DFT results

r2SCAN meta-GGA run on (51-1) monoclinic Fe8Co2Ga surface in C2/m finished: surface energy = 2.36 J/m2